Calculated properties

According to r2SCAN meta-GGA, Ti2Zn3In3 (Pmmm) has a L* (CIELAB colour) of 76, a redness (a*) of 1, a yellowness (b*) of 9 and a chroma in the CIE L*a*b* colour space of 9.

At the r2SCAN meta-GGA level, Hf2CuSi4 (Cmcm) shows a L* (CIELAB colour) of 78, a redness (a*) of 0.00, a yellowness (b*) of 1 and a chroma in the CIE L*a*b* colour space of 1.

According to r2SCAN meta-GGA, YScCuGa (F-43m) has a L* (CIELAB colour) of 73, a redness (a*) of 4, a yellowness (b*) of 4 and a chroma in the CIE L*a*b* colour space of 6.

According to r2SCAN meta-GGA, YIr2GeSi (P4/nmm) has a L* (CIELAB colour) of 76, a redness (a*) of 3, a yellowness (b*) of 5 and a chroma in the CIE L*a*b* colour space of 6.

At the r2SCAN meta-GGA level, ScZr3Pd12 (P4/mmm) shows a L* (CIELAB colour) of 84, a redness (a*) of -2, a yellowness (b*) of -3 and a chroma in the CIE L*a*b* colour space of 3.

According to r2SCAN+rVV10, Ca2AuBi (P4/mmm) has a L* (CIELAB colour) of 82, a redness (a*) of 0.00, a yellowness (b*) of 13 and a chroma in the CIE L*a*b* colour space of 13.

At the r2SCAN meta-GGA level, Y3Rh5Ga2 (P4/mbm) shows a L* (CIELAB colour) of 78, a redness (a*) of 0.00, a yellowness (b*) of 16 and a chroma in the CIE L*a*b* colour space of 16.

According to r2SCAN meta-GGA, BaCaPt2Zn2 (P-3m1) has a L* (CIELAB colour) of 78, a redness (a*) of -1, a yellowness (b*) of 5 and a chroma in the CIE L*a*b* colour space of 5.

According to r2SCAN meta-GGA, Ca2Ag3Au (Cm) has a L* (CIELAB colour) of 88, a redness (a*) of -3, a yellowness (b*) of 5 and a chroma in the CIE L*a*b* colour space of 6.

At the r2SCAN meta-GGA level, PuB6 (Pm-3m) shows a L* (CIELAB colour) of 63, a redness (a*) of 4, a yellowness (b*) of 3 and a chroma in the CIE L*a*b* colour space of 5.

According to r2SCAN meta-GGA, Zr3Mo (P4/mmm) has a L* (CIELAB colour) of 78, a redness (a*) of 2, a yellowness (b*) of 4 and a chroma in the CIE L*a*b* colour space of 4.

According to r2SCAN meta-GGA, Th3P4-type La3S4 has a L* (CIELAB colour) of 49, a redness (a*) of 0.00, a yellowness (b*) of -8 and a chroma in the CIE L*a*b* colour space of 8.

According to r2SCAN meta-GGA, Hf3Pd2CuZn3 (P-62m) has a L* (CIELAB colour) of 80, a redness (a*) of -3, a yellowness (b*) of 4 and a chroma in the CIE L*a*b* colour space of 5.

At the r2SCAN meta-GGA level, Zn3Al5 (P4/mmm) shows a L* (CIELAB colour) of 94, a redness (a*) of -2, a yellowness (b*) of -2 and a chroma in the CIE L*a*b* colour space of 2.

At the r2SCAN meta-GGA level, Pd2Au2Zn7 (C2/m) shows a L* (CIELAB colour) of 85, a redness (a*) of 3, a yellowness (b*) of 3 and a chroma in the CIE L*a*b* colour space of 4.

According to r2SCAN meta-GGA, SrMgGa3 (Cmcm) has a L* (CIELAB colour) of 75, a redness (a*) of 4, a yellowness (b*) of -1 and a chroma in the CIE L*a*b* colour space of 4.

At the r2SCAN meta-GGA level, Ta2Ru5P (Pbam) shows a L* (CIELAB colour) of 78, a redness (a*) of 1, a yellowness (b*) of -3 and a chroma in the CIE L*a*b* colour space of 3.

At the r2SCAN meta-GGA level, MnP-type WP shows a L* (CIELAB colour) of 78, a redness (a*) of 1, a yellowness (b*) of 4 and a chroma in the CIE L*a*b* colour space of 5.

According to r2SCAN meta-GGA, Zr2RhPt5 (Pbam) has a L* (CIELAB colour) of 79, a redness (a*) of 0.00, a yellowness (b*) of -4 and a chroma in the CIE L*a*b* colour space of 4.

According to r2SCAN meta-GGA, Sr2Mg15In2 (R-3m) has a L* (CIELAB colour) of 92, a redness (a*) of 0.00, a yellowness (b*) of 0.00 and a chroma in the CIE L*a*b* colour space of 0.00.

According to r2SCAN meta-GGA, BaAuGaGe2 (I-4m2) has a L* (CIELAB colour) of 80, a redness (a*) of -1, a yellowness (b*) of 2 and a chroma in the CIE L*a*b* colour space of 3.

At the r2SCAN meta-GGA level, La2RuCu3Ga4 (P-4m2) shows a L* (CIELAB colour) of 80, a redness (a*) of -1, a yellowness (b*) of 4 and a chroma in the CIE L*a*b* colour space of 4.

According to r2SCAN meta-GGA, TaRh5Zn4 (P4/mmm) has a L* (CIELAB colour) of 77, a redness (a*) of -1, a yellowness (b*) of 3 and a chroma in the CIE L*a*b* colour space of 3.

According to r2SCAN meta-GGA, Ag4Au7Al (P-3m1) has a L* (CIELAB colour) of 90, a redness (a*) of 1, a yellowness (b*) of 18 and a chroma in the CIE L*a*b* colour space of 18.

According to r2SCAN meta-GGA, Y5AsSe4 (Immm) has a L* (CIELAB colour) of 57, a redness (a*) of 39, a yellowness (b*) of 27 and a chroma in the CIE L*a*b* colour space of 47.

At the r2SCAN meta-GGA level, La2ZnAl (Fm-3m) shows a L* (CIELAB colour) of 82, a redness (a*) of -3, a yellowness (b*) of -3 and a chroma in the CIE L*a*b* colour space of 4.

At the r2SCAN meta-GGA level, Ti8CO4 (P-4m2) shows a L* (CIELAB colour) of 82, a redness (a*) of 0.00, a yellowness (b*) of 2 and a chroma in the CIE L*a*b* colour space of 2.

According to r2SCAN meta-GGA, Ni2PdSi (Cmcm) has a L* (CIELAB colour) of 79, a redness (a*) of 2, a yellowness (b*) of 6 and a chroma in the CIE L*a*b* colour space of 6.

According to r2SCAN+rVV10, Ti2Te3Se (Pm) has a L* (CIELAB colour) of 65, a redness (a*) of 0.00, a yellowness (b*) of -2 and a chroma in the CIE L*a*b* colour space of 2.

At the r2SCAN meta-GGA level, Y3Sc7Ni4 (C2/m) shows a L* (CIELAB colour) of 77, a redness (a*) of 0.00, a yellowness (b*) of 3 and a chroma in the CIE L*a*b* colour space of 3.

At the r2SCAN meta-GGA level, EuTl3 (Pm-3m) shows a L* (CIELAB colour) of 91, a redness (a*) of -1, a yellowness (b*) of 6 and a chroma in the CIE L*a*b* colour space of 6.

At the r2SCAN+rVV10 level, La4AsTe2S (P2/m) shows a L* (CIELAB colour) of 50, a redness (a*) of -7, a yellowness (b*) of -10 and a chroma in the CIE L*a*b* colour space of 12.